At the harmonic transition-state theory on optB88-vdW//rev-vdW-DF2 level, the reaction chd* → cyclo[CH2CHCHCHCHCH]* + H* on Ru(0001) precovered with 1.3 dmbd per nm² (1.59 nm² cell, chd: 1,3-cyclohexadiene, dmbd: 2,3-dimethylbutadiene) (remark: the same calculation in rev-vdW-DF2 missed its lab check on clean surfaces' barriers; any barrier to entering the layer is left out; may be too fast, as any rise to the separated fragments isn't counted) shows a log10 of the reaction probability per collision from the gas (300 °C, if the layer doesn't block it) of 0.0. At the harmonic transition-state theory on r²SCAN+rVV10//rev-vdW-DF2 level, the dissociation step *CH$_{3}$OH → *CH$_{3}$ + *OH on O/Mo(110) with 8.0 O atoms per nm² already on the surface (A = 1.12 nm²) (remark: the same calculation in rev-vdW-DF2 missed its lab check on clean surfaces' barriers; any barrier to entering the layer is left out) shows a log10 of the reaction probability per collision from the gas (300 °C, if the layer doesn't block it) of -2.9. According to harmonic transition-state theory on r²SCAN+rVV10//rev-vdW-DF2, the reaction (CH3)2NNH2* → CH3N(CH2)NH2* + H* on Ir(111) precovered with 1.9 (EtCp) per nm² (1.61 nm² cell) (remark: the same calculation in rev-vdW-DF2 missed its lab check on clean surfaces' barriers; any barrier to entering the layer is left out; may be too fast, as any rise to the separated fragments isn't counted) has a log10 of the reaction probability per collision from the gas (300 °C, if the layer doesn't block it) of 0.0. At the harmonic transition-state theory on RPBE//rev-vdW-DF2 level, the SiH$_{3}$CH$_{3}$* → CH$_{3}$* + SiH$_{3}$* step on Si-terminated tetragonal-phase MoSi$_{2}$(112) at an Cl pre-coverage of 8.1 nm⁻² (A = 1.24 nm²) (remark: the layer has a lower arrangement that the search missed; the surface itself rearranges; the layer rearranges into a higher form than its reference, and a lower one may exist; may include a further rebuilding of the surface) shows a log10 of the reaction probability per collision from the gas (300 °C, if the layer doesn't block it) of -37.5. At the harmonic transition-state theory on r²SCAN+rVV10//rev-vdW-DF2 level, the reaction Rh(Me-amd)(CO)2* → Rh(CO)2* + Me-amd* on Rh(111) precovered with 23.5 B per nm² (1.57 nm² cell, Me-amd: N,N'-dimethylacetamidinate) (remark: the same calculation in rev-vdW-DF2 missed its lab check on clean surfaces' barriers; the layer has a lower arrangement that the search missed; the surface itself rearranges; the search may have missed a lower arrangement of the layer; DFT didn't follow the whole path; the slab's lower magnetic state isn't used; may be too fast, as any rise to the separated fragments isn't counted) shows a log10 of the reaction probability per collision from the gas (300 °C) of 0.0. At the harmonic transition-state theory on RPBE//rev-vdW-DF2 level, the reaction Ni(EtCp)2* → Ni(cyclo[C(CHCH3)CHCHCHCH])(EtCp)* + H* on Ni/Si-terminated NiSi(111) precovered with 3.9 I per nm² (A = 1.54 nm²) (remark: the layer rearranges into a higher form than its reference, and a lower one may exist; any barrier to entering the layer is left out; may be too fast, as any rise to the separated fragments isn't counted) shows a log10 of the reaction probability per collision from the gas (300 °C, if the layer doesn't block it) of -17.7.